Simulation summary

We ran r2SCAN+U on Hf3WMo(PO4)6 (space group R3) and found that its modulus of elasticity in shear is 51 GPa and its E is 134 GPa.
When (COTe)(CO2)7 (space group R3) is calculated with DFT-r2SCAN, the modulus of elasticity in shear is 2 GPa and the E is 5 GPa.
When RaHgTe2 (space group I4/mcm) is calculated with r2SCAN+rVV10, the modulus of elasticity in shear is 22 GPa and the E is 54 GPa.
We ran DFT-r2SCAN on Li11Ti24N36 (space group Cmmm) and found that its modulus of elasticity in shear is 148 GPa and its E is 362 GPa.
We ran r2SCAN+U on NiMnSi2O6 (space group P21/c) and found that its modulus of elasticity in shear is 62 GPa and its E is 159 GPa.
When NiAl2Te4 (space group R-3m) is calculated with r2SCAN+rVV10, the modulus of elasticity in shear is 19 GPa and the E is 47 GPa.
We ran DFT-r2SCAN on MgMoO4 (space group Cmcm) and found that its modulus of elasticity in shear is 44 GPa and its E is 108 GPa.
We ran DFT-r2SCAN on CoRuSiP (space group Pmn21) and found that its modulus of elasticity in shear is 126 GPa and its E is 319 GPa.